Simulation summary

Calculations on a (0 1 0)-oriented surface of BaAg₂GeS₄ in No. 23 (10.3 Å slab) with PBEsol yield an EA of 4.01 eV.
With HSE06+D3, we obtain for As2SSe2 in R-3m a computed bandgap energy of 0.96 eV. In experiments on As2SSe2 (amorphous), the optical gap is 1.62 eV (298 K, glass; edge at 15% transmission, 0.178 cm thick (absorption about 8 cm-1), optical transmission).
Calculations on a (110) film of PdNi4 (about 8 Å thick ({210} on the underlying cubic axes)) with PBEsol yield a total magnetic moment per atom of 0.61 μ_B/atom.
Calculations on neutral antisite Ga on the Rh sublattice in Ir₂RhGa₄ in No. 139 (cell size N_atoms = 28) with HSE06 yield a D(E) averaged from about 0.4 eV below to about 0.4 eV above E_F of 0.320 states/eV per atom.
With MVS, we obtain for La₂Au₄AgGe₃ in No. 115 a D(E) averaged from about 0.4 eV below to about 0.4 eV above E_F of 0.391 states/eV per atom.
With r2SCAN+SOC, we obtain for a (1 0 0)-oriented surface of Pt₂PdB in No. 63 (5.1 Å slab) a D(E) averaged from about 0.2 eV below to about 0.2 eV above E_F of 0.512 states/eV per atom.
Calculations on Fe₂Co₅ in No. 12 with PBEsol yield a lattice parameter a of 4.248 Å, a unit cell dimension b of 2.449 Å, a c-axis lattice parameter of 14.18 Å, a mass density of 9.197 g cm⁻³, an avg. NN distance r_NN of 2.449 Å and a Fe–neighbour distance averaged over the 12 closest atoms of 2.467 Å.
Calculations on Sc₃Hf₃Ti₂N₈ in No. 166 with SevenNet-0 (machine-learned potential) yield a formation energy per atom of -1.89 eV/atom.
With HSE06, we obtain for a neutral O vacancy (site 2 of 4) in BaCaSn2O6 in Pmn21 (40-atom cell, from the pure elements) a formation energy of 4.48 eV.
Calculations on Sn substituting for Sb (next to 3 Pt) in Ba2PtCuSb2 in P-6m2 (1 in 8) with r2SCAN yield a lattice parameter a of 4.574 Å, a c-axis lattice parameter of 9.823 Å, a mean distance between the dopant and its 3 nearest neighbours of 2.620 Å and a lattice volume change on a per-atom basis of 0.038 %.
Calculations on a Hg dopant on a Na site in NaInGe in No. 216 (1 of 8 replaced) with r2SCAN yield a lattice parameter a of 6.632 Å, a mean distance between the dopant and its 4 nearest neighbours of 2.826 Å and a lattice volume change on a per-atom basis of 1.413 %.
With PBEsol, we obtain for Rh₃Co₅ in No. 10 a D(E) averaged from about 0.4 eV below to about 0.4 eV above E_F of 1.401 states/eV per atom, a spin polarisation in the vicinity of the Fermi level of -26.25 % and a largest atomic spin magnetic moment of 1.795 μ_B.